Simulation summary

## InGaZnO₄ (amorphous, low density, 4.75 g/cm³), O atom (bonded to 2 In and 1 Ga; 3.24 Å from the defect) at interstitial H (charge -1; as a hydroxyl; nearest metals Zn at 2.6 Å, In at 2.7 Å, Ga at 2.7 Å, Zn at 2.8 Å and Ga at 2.9 Å)
DFT (r2SCAN) results
remark: such values missed their lab check; a learned potential made the glass; metals trap two of the electrons, and in HSE06 such forms are almost never as stable as charge +1; includes a lasting rearrangement of the glass
¹⁷O quadrupole coupling constant (C_Q): 4.58 MHz
asymmetry parameter η of the electric field gradient tensor: 0.62